Calculated properties

| formula | system | functional | remark | (+3/+1) charge transition level above the VBM of In0.5Ga0.5As [eV] | (+2/+1) charge transition level above the VBM of In0.5Ga0.5As [eV] | (+1/0) charge transition level above the VBM of In0.5Ga0.5As [eV] | (-1/-2) charge transition level above the VBM of In0.5Ga0.5As [eV] |
|---|---|---|---|---|---|---|---|
| As-vacancy defect near the Al2O3–In0.5Ga0.5As(001) (cation-terminated) interface | 2.0 Å into the In0.5Ga0.5As from interface 1, the upper cation-terminated (001) face of In0.5Ga0.5As against Al2O3, at a site bonded to 2 Ga + 2 In | HISS | one site in one model; one charge is only metastable; includes a wider rearrangement of the stack; the same calculation in HSE06 missed its lab check | -0.31 | -0.97 | 0.92 | 2.26 |